1. chalcopyrite CuAlS2 (I-42d), gap: HSE06, wavelength: 193, period: 100, width: 30, height: 150: Meep, on r²SCAN with the gap of HSE06 wire-grid extinction ratio at 193 nm 39.2 dB, wire-grid transmittance at 193 nm 27 %
2. AgI (F-43m): Meep, on r²SCAN+rVV10 with the gap of HSE06 wire-grid extinction ratio at 193 nm 38.0 dB, wire-grid transmittance at 193 nm 19 %